DFT results

DFT-PBE run on ordered Sn0.5Ge0.5 (space group R-3m) finished: cell volume per atom = 30.4 A^3/atom
SCAN run on PtPbSeTe (space group P4/mmm) finished: computed bandgap = 0.00 eV
DFT-r2SCAN run on ordered Hf0.5Ti0.5NbN2 (space group P2/m) finished: shortest Hf–X distance (X in the first shell) = 2.182 angstrom, maximum distance from Hf to its first-shell neighbors = 2.185 angstrom
DFT-PBE run on InGaAl2Sb4 (space group Cm) finished: B0 = 45 GPa